First-principles data

Compound & Symmetry & Case & Method & Remark & Quadrupole coupling eQVzz/h of ⁴⁷Ti [MHz] & Net spin on the atom (in its Voronoi cell) [electrons] \\
\hline
anatase TiO$_2$ & I4$_1$/amd & O-site N, charge 0, spin 1/2, about C2v symmetry, nucleus: Ti with 5 O at 1.92 to 2.00 Å and 1 N at 1.98 Å, 1.98 Å from the atom with the most spin, mean of 2 alike & r²SCAN on HSE06 geometries & this charge is never the stable one & 14.7 & -0.022 \\